Calculated properties

crystal  symmetry  functional  Voigt–Reuss–Hill shear modulus [GPa]  modulus of elasticity (Hill average) [GPa]  Poisson's ratio from the Hill-averaged bulk and shear moduli  speed of sound (longitudinal, polycrystalline) [km s⁻¹]  transverse wave speed cT in a polycrystalline solid [km s⁻¹]  Debye temperature from elastic wave velocities [K]
monoclinic Zn2Sc2AlGaO8  Pm  MACE-MPA-0 (machine-learned potential)  62.94  167.3  0.329  7.302  3.688  546.7